* In$_{5}$Te$_{6}$ (space group C2/m), (010) in-plane biaxial strain of -3%: PET-OMAD-S (machine-learned potential) strain energy per atom 11.39 meV/atom, average in-plane stress (tensile positive) -2.099 GPa